First-principles data

compound & space group & case & theory & theoretical bandgap [eV] & measured \\
\hline
antifluorite sodium oxide & - & ε_[111] = -1.2%, uniaxial & GW (G0W0 from PBE) & 3.49 & - \\
InFeO$_{3}$ & R3c, rhombohedral & treated as non-magnetic & PBE+U & 0.00 & - \\
alpha-cristobalite germanium dioxide & - & +1% isotropic strain within the (001) plane & PBE & 3.10 & unstrained GeO2 (rutile, P42/mnm): band gap = 4.68 eV \\
Si$_{6}$GeSn$_{5}$ & P3m1, trigonal & -2% isotropic strain within the (0001) plane & PBEsol & 0.00 & - \\
PbZnS$_{2}$ & P-6m2, hexagonal & cell parameters taken from SnZnS$_{2}$ & LDA & 0.94 & - \\
AgAl$_{3}$ & Cmmm, orthorhombic & - & r2SCAN+rVV10 & 0.00 & - \\
Hg$_{6}$S$_{3}$Se$_{2}$Te & P3m1, trigonal & cell parameters taken from Cd$_{6}$S$_{3}$Se$_{2}$Te & HSE03 & 0.00 & - \\
YIn$_{2}$N$_{3}$ & P-3m1, trigonal & - & PBEsol0 & 2.38 & - \\
InGa3P2As2 & Pmm2 & - & PBE0@PBE & 2.11 & - \\
LuCuPI & P3m1, trigonal & - & HSE06 & 2.37 & - \\
Pb$_{2}$NCl & R-3m, rhombohedral & at p = 3 GPa & PBEsol & 0.00 & - \\
Hf$_{3}$Zr$_{3}$C$_{4}$ & P3m1, trigonal & - & LDA & 0.00 & - \\
molybdenum trioxide & - & 2D form, +2% in-plane biaxial strain & PBE & 2.20 & - \\
HfTiNb$_{2}$Si$_{8}$ & Imm2, orthorhombic & - & PBE & 0.00 & - \\
Hf$_{2}$ZrMoN$_{4}$ & P3m1, trigonal & +2.4% shear, axes [1-100] and [0001] & PBEsol & 0.00 & - \\
In$_{3}$AlP$_{3}$As & P3m1, trigonal & ε_[0001] = +0.75%, uniaxial & r2SCAN & 0.99 & - \\